crystal; space group; method; result; measured
tiemannite (mercuric selenide); -; LAK; formation energy -0.07 eV/atom; formation enthalpy -10.35 kcal/mol (298 K)
dimolybdenum trisulfide; P21/m; HSE06+D3; spin moment of Mo 0.39 μB; -